compound; symmetry; theory; surface energy σ [J/m^2]
Al2CaGe2(20-21) slab; P-3m1; DFT-r2SCAN; 0.83